Compound  Symmetry  System  Theory  Result
SrPb<sub>3</sub>S<sub>4</sub>  Cmmm  neutral vacancy on the lead sublattice (site 1 of 2), 32-atom cell, chemical potentials of the pure elements  r²SCAN+rVV10  formation enthalpy 3.27 eV
Mn<sub>2</sub>Zr<sub>2</sub>CGe<sub>2</sub>  I4/mmm  neutral vacancy on the carbon sublattice, supercell of 35 atoms  PBEsol  density of electronic states g(E) within roughly 0.4 eV on either side of the Fermi level 0.701 states/eV per atom; degree of spin polarisation around E<sub>F</sub> -2.81 %; total magnetization of the cell 12.49 μ_B; largest atomic spin magnetic moment 1.382 μ_B
In<sub>3</sub>Se<sub>4</sub>  C2/m  -  PET-OMat-S (machine-learned potential)  V/N 27.3 Å3/atom
MgSc<sub>7</sub>Rh<sub>2</sub>Ag<sub>6</sub>  I4mm  -  PET-MAD-S 1.6 (machine-learned potential)  transverse sound velocity v<sub>t</sub> of the polycrystalline aggregate 2.296 km s⁻¹; Debye characteristic temperature from elastic data 287.9 K